Computed values

With PBE0-D3(BJ)//ωB97X-D3(BJ), we obtain for the reactant complex of the gas-phase oxidative addition Ru(dmbd)(CO)2 + HBr → RuH(dmbd)Br(CO)2 (singlet; dmbd: 2,3-dimethylbutadiene) (remark: not checked against measurements) an enthalpy at 298 K relative to the separated reactants of -51.2 kJ/mol. Calculations on the reaction Ir(cod)(Cp)* → Ir(cod)* + (Cp)* on Ir(211) precovered with 7.7 NH per nm² (1.82 nm² cell, cod: 1,5-cyclooctadiene) with rev-vdW-DF2 (remark: this method missed its lab check on clean surfaces' barriers; an adsorbate's ring lies on the surface, and has nearly left its metal; a lower path may have been missed; DFT didn't follow the whole path) yield an activation barrier from the adsorbed reactant of 1.99 eV. Calculations on an O atom (bonded to 1 In and 2 Ga; 2.96 Å from the defect) (the higher in coupling of 2 such) at an O vacancy (charge +2; the missing O was bonded to 1 In, 2 Ga and 1 Zn; nearest metals In at 2.4 Å, Ga at 2.5 Å, Zn at 2.7 Å, Ga at 2.8 Å and Zn at 3.2 Å) in a-InGaZnO (In:Ga:Zn = 1:4:1) with r²SCAN (remark: such values missed their lab check; a learned potential made the glass; includes a lasting rearrangement of the glass) yield a quadrupole coupling C_Q of ¹⁷O of 6.30 MHz and a field-gradient asymmetry η of 0.50. With RPBE-D3//r²SCAN+rVV10, we obtain for Ti(NMe2)4 adsorbed on fluorinated rutile SnO2(110), with 4.7 terminal F and 4.7 bridging F per nm² (coverage 0.78 per nm², intact) (remark: not checked against measurements; the gap nearly closes, so it's sensitive to the cell and method; depends on the slab's thickness; at best metastable, as a reacted form is lower in r2SCAN+rVV10) an adsorption energy (negative if bound) of -2.23 eV. Calculations on gaseous Co(vtms)(CO)(NO) (name: carbonyl(nitrosyl)(vinyltrimethylsilane)cobalt) with binary-encounter-Bethe (BEB) theory on Hartree-Fock orbitals with an ωB97M-V threshold (remark: not checked against measurements; its ionization threshold is unsure; Hartree-Fock's electronic state differs from DFT's, so it's rougher; spin-contaminated) yield an electron-impact ionization rate coefficient (Maxwellian electrons, kT = 2 eV) of 7.1e-16 m³/s, an electron-impact ionization rate coefficient (Maxwellian electrons, kT = 3 eV) of 4.7e-15 m³/s, an electron-impact ionization rate coefficient (Maxwellian electrons, kT = 5 eV) of 2.8e-14 m³/s and an electron-impact ionization rate coefficient (Maxwellian electrons, kT = 10 eV) of 1.5e-13 m³/s. Calculations on the reaction Al(iPr-amd)Cl2* → Al(iPr-amd)Cl* + Cl* on Al-terminated NiAl(100) (iPr-amd: N,N'-diisopropylacetamidinate) with harmonic transition-state theory on rev-vdW-DF2 (remark: this method missed its lab check on barriers) yield a log10 of the forward rate constant in s⁻¹ (200 °C) of 9.5, a log10 of the forward rate constant in s⁻¹ (300 °C) of 10.1, a log10 of the forward rate constant in s⁻¹ (400 °C) of 10.6, a log10 of the backward rate constant in s⁻¹ (300 °C, per site at unit coverages) of 6.3 and a log10 of the reaction probability per collision from the gas (300 °C) of 0.0. Calculations on the elementary step HCO* + * → CO* + H* on Mo₅Si₃(110) with Si termination with rev-vdW-DF2 (remark: not checked against measurements) yield a reaction energy (each species adsorbed separately) of -0.64 eV. Calculations on a Si atom (bonded to 2 H and 2 N, and to Si and 2 Ti of the surface) of intact adsorbed SiH2(NHtBu)2 on bare C54-phase TiSi₂(001) (surface coverage 0.64 nm⁻²) with RPBE ΔSCF on r²SCAN+rVV10 geometries (remark: not checked against measurements; the thin slab distorts; the surface is metastable, as it has a lower form; at best metastable, as a reacted form is lower) yield a core-level Si 2p3/2 binding-energy shift (relative to Si bonded to 2 H and 2 N in gaseous SiH2(NHtBu)2, after adding the adsorbate-free surface's work function) of -1.26 eV. Calculations on a SnSSe (Se-Sn-S from the bottom) on ZrSe₂ bilayer as its top layer slides from the AbC AcB into the AbC BaC stacking (site letters run upward, cations lowercase and anions uppercase, layers constrained to equal in-plane lattice constants) with r²SCAN+rVV10 (remark: not checked against measurements) yield a lattice constant of 3.763 Å, a biaxial strain of the ZrSe2 layer of -0.76 %, a biaxial strain of the SnSSe (Se-Sn-S from the bottom) layer of 0.70 %, a magnitude of the electrostatic potential step across a lone SnSSe layer on this lattice of 0.301 V, a change in the electrostatic potential step (vacuum above minus below) of -106.0 mV and a switchable 2D polarization (half the magnitude of the change in the vertical dipole per area) of 0.469 pC/m. With HSE, we obtain for the Al(Y)-Si(Y) complex in C-type O₃Y₂ (charge 0, spin 1/2, on the Y site with 6 O at a mean 2.28 Å and the Y site with 6 O at a mean 2.28 Å, about C1 symmetry, nucleus: O with 4 Y at 2.22 to 2.37 Å, 2.37 Å from the atom with the most spin) (remark: this charge is never the stable one) a net p spin on the atom (in its PAW sphere) of 0.012 electrons. Calculations on Ca on Al's site next to Ga on Al's site in wurtzite AlN [P63mc] (charge +1, spin 1, about C1 symmetry, nucleus: Al with 4 N at 1.85 to 1.91 Å, 3.93 Å from the atom with the most spin) with DD-PBE0 on HSE06 geometries yield a quadrupole coupling eQVzz/h of ²⁷Al of 6.47 MHz and a net spin on the atom (in its Voronoi cell) of -0.005 electrons. With r²SCAN on HSE06 geometries, we obtain for an Ir(Hf) center in monoclinic HfO₂ [P2₁/c, no. 14] (charge +2, spin 3/2, about C1 symmetry, nucleus: O with 1 Ir at 1.99 Å and 3 Hf at 2.21 to 2.40 Å, 1.99 Å from the atom with the most spin) (remark: the ground state is unsure) a quadrupole coupling eQVzz/h of ¹⁷O of -4.72 MHz and a net spin on the atom (in its Voronoi cell) of 0.141 electrons. Calculations on a V_N–2H complex near the interface of Si₃N₄ on the polar GaN faces (at a depth of 1.4 Å in GaN, measured from interface 1 between its Ga face (0001) and Si₃N₄) with HSE (remark: one site in one model; a lower state of another sort isn't counted; not checked against measurements) yield a binding energy (positive if bound) relative to 2 free H atoms (charge -1 before and after) of 3.60 eV. With r²SCAN molecular dynamics, we obtain for a recoiling S atom in MoS2 (2H polytype, bonded to 3 Mo, 150-atom cell at 0 K, at r2SCAN+rVV10's lattice, kicked along [-1 0.24 0.76 0.03], 38° from pointing at a bonded neighbour, on a line that passes 0.9 Å from the S atom 3.0 Å ahead, one trajectory after a recoil of 18.8 eV) a kinetic energy of the struck atom (at 39.61 fs) of 6.39 eV, a kinetic energy of the struck atom (at 58.82 fs) of 1.38 eV, a kinetic energy of the struck atom (at 91.04 fs) of 0.35 eV, a kinetic energy of the struck atom (at 134.41 fs) of 1.47 eV, a kinetic energy of the struck atom (at 200.41 fs) of 0.31 eV and a kinetic energy of the struck atom (at 295.38 fs) of 0.22 eV. With HSE, we obtain for Rh on Hf's site in HfZrO4 [P-1] (an ordered alloy) (remark: this charge state isn't settled) a distance from the Rh atom to its nearest neighbour, O (charge +3) of 1.81 Å, a displacement of the Rh atom from the lattice site (charge +3) of 0.41 Å, a distance from the Rh atom to its nearest neighbour, O (charge +1) of 1.89 Å, a displacement of the Rh atom from the lattice site (charge +1) of 0.21 Å, a distance from the Rh atom to its nearest neighbour, O (charge 0) of 1.92 Å and a displacement of the Rh atom from the lattice site (charge 0) of 0.23 Å. With r²SCAN, we obtain for an O atom (bonded to 3 Ga; 3.44 Å from the defect) at interstitial H (charge -1; as H on metal; nearest metals Ga at 1.5 Å, Ga at 2.5 Å, Ga at 2.8 Å, Ga at 3.0 Å and Ga at 3.2 Å) in non-crystalline Ga₂O₃ (remark: not checked against measurements; a learned potential made the glass; usually not the lowest form at this charge; includes a lasting rearrangement of the glass; without the cell's charged background, about 0.2 eV higher per unit of positive charge; with the core hole its sign may differ) an initial-state O 1s binding-energy shift (relative to its element's mean in the defect-free film) of -0.19 eV and an initial-state O 1s binding-energy shift (relative to the same atom without the defect) of -0.11 eV. With RPBE//r²SCAN+rVV10, we obtain for the etch step (*C)2CH2 → the surface without it + CH2(g) (CH2 leaving; once the site has reacted with 1 H2) on diamond(111) bearing one H atom on each of its top C atoms (0.88 nm² slab model) (remark: not checked against measurements; the path was followed in a higher electronic state) a reaction energy (to the adsorbed products, before desorption) of 3.22 eV. With r²SCAN, we obtain for Mg migration by the vacancy mechanism in Mo3Al [Pm-3n] (on Mo's site, paired with a vacancy of Mo) (remark: this method missed its lab check; an upper bound) an activation energy of diffusion at a fixed vacancy concentration of 2.79 eV. With r²SCAN+rVV10, we obtain for I-exchanged Si(110):H (one H per top Si atom) with 4.8 H per nm² converted to I (A = 1.25 nm² per surface cell) (remark: from a provisional projection) a mean I-Si ICOHP (added I bonded to 1 Si) of -5.25 eV and a mean I-Si bond order ICOBI (added I bonded to 1 Si) of 0.93. With r²SCAN molecular dynamics, we obtain for one impact of a neutral 15 eV Ar atom on GaN(0001) with 75% of a monolayer of Cl, counted per top Ga atom (θi = 0°, aim point 0.1 Å off the centre of the largest gap between the top atoms, impact parameters 0.89 Å to Ga (0.1 Å below the top) and 0.96 Å to N (0.7 Å below the top), T = 0 K) (remark: not checked against measurements; one trajectory, not a mean) a number of the slab's bonds left broken of 0.00. With DD-PBE0 on HSE06 geometries, we obtain for a Pt(Ga) center in gallium phosphide (GaP) (charge +1, spin 1, about Cs symmetry, nucleus: P with 1 Pt at 2.32 Å and 3 Ga at 2.37 to 2.41 Å, 2.32 Å from the atom with the most spin, mean of 2 alike) (remark: the ground state is unsure) a net spin on the atom (in its Voronoi cell) of 0.203 electrons. Calculations on a ferroelectric o-phase (Pca21) Hf₀.₅Zr₀.₅O₂ (001) layer between two grounded Ti-terminated TiN (111) contacts (8 cation planes thick, ordered alloy, rock-salt TiN strained to fit the film, abrupt single-domain model, polarization counted from cubic fluorite, polarized from bottom to top, with one O moved from the film's outermost layer into the electrode at the top interface, one per 79 Å², neutral cell, planes counted from the interface that the polarization points away from) with r²SCAN+rVV10 (remark: not checked against measurements; an electrode reconstructed; the defect may be spread over several sites; the film became distorted at an interface) yield a density of states at the Fermi level in cation plane 7 of 0.076 per eV per cation and a density of states at the Fermi level in cation plane 8 of 0.23 per eV per cation. With DD-RSH-CAM, we obtain for a Zr(Ba) center in rhombohedral BaO₃Ti (remark: not converged with the cell's size) an emission width at 300 K (hole capture at charge +1) of 0.76 eV. With TASK on r²SCAN+rVV10 geometries, we obtain for a shorted capacitor of polar (Pca21) Hf0.5Zr0.5O2 (001) between W(110) electrodes (8 cation planes thick, ordered alloy, bcc W strained to fit the film, abrupt single-domain model, polarization counted from cubic fluorite, with Ta in place of the metal of the electrode's first plane at its top interface, polarized toward the top interface) (remark: the same calculation in HSE06 missed its lab check) an electron barrier (interface that the polarization points away from) of 1.81 eV, an electron barrier (interface that the polarization points toward) of 1.69 eV, a hole barrier (interface that the polarization points away from) of 3.53 eV and a hole barrier (interface that the polarization points toward) of 3.65 eV.